Simulation summary

[HSE06] CuBSSe (Cc), +0.8% biaxial strain in the (100) plane: theoretical band gap = 2.39 eV
[r2SCAN-L] BaVSe3 (Pm-3m): theoretical band gap = 0.00 eV
[PBEsol] Sc3VN4 (P2/c): theoretical band gap = 0.00 eV
[HSE06] Sr2CaMgCu4Sb4 (C2/m), +0.5% biaxial strain in the (001) plane: theoretical band gap = 0.00 eV
[PBEsol] AgCuAl (Imma): theoretical band gap = 0.00 eV
[MGGAC] Co2AlSn2 (P-3m1): theoretical band gap = 0.00 eV
[PBEsol] Fe5Pt4Ni (P4/mmm), +1.5% uniaxial strain along [001]: theoretical band gap = 0.00 eV
[PBE0] LiCd2InSe4 (I-42m), -3% biaxial strain in the (001) plane: theoretical band gap = 2.63 eV
[RS-DDH] Ca2ZnTe3 (Immm): theoretical band gap = 1.27 eV
[HSE06] Cd4Zn2S3Te3 (Cm), -1% biaxial strain in the (001) plane: theoretical band gap = 0.99 eV
[HSE06] Mg3Y2CuAu (Amm2): theoretical band gap = 0.00 eV
[HSE06] Ag2PbSnO4 (P-6m2): theoretical band gap = 0.76 eV
[AM05] Cs2IrF6 (Fm-3m), +3% biaxial strain in the (111) plane: theoretical band gap = 0.00 eV
[HSE06] Cu7Al (I4/mmm): theoretical band gap = 0.00 eV
[HSE06] Ti3V3MoCo (R-3): theoretical band gap = 0.00 eV
[optB88-vdW+SOC] α-ThSi2-type LaSi2 (I41/amd): theoretical band gap = 0.00 eV; vs measured: band gap = 0 eV (tetragonal, a metal, no gap)
[rSCAN] WMoIrCu (Pmm2), at 20 GPa: theoretical band gap = 0.00 eV
[r²SCAN] ordered Mg0.5Zn0.5Se (Cm): theoretical band gap = 2.25 eV
[HSE06+D3(BJ)] Se (C2/c): theoretical band gap = 1.77 eV; vs measured: Se (hexagonal tellurium structure): band gap = 1.8 eV (298 K)
[HSE06] Cu2NiSn (P4/mmm), -4.5% uniaxial strain along [110], other dimensions held: theoretical band gap = 0.00 eV
[HSE06] CuAgZnBr4 (P1), P1 order with 67% unlike pairs: theoretical band gap = 2.66 eV
[HSE06] CdHg3MgTe5 (R3m), at 1.5 GPa: theoretical band gap = 0.60 eV
[r2SCAN+rVV10] LiNaTa2O6 (Amm2): theoretical band gap = 3.04 eV
[HSE06] SnSe (I4/mmm): theoretical band gap = 0.00 eV; vs measured: SnSe (orthorhombic, Pnma): band gap = 0.9 eV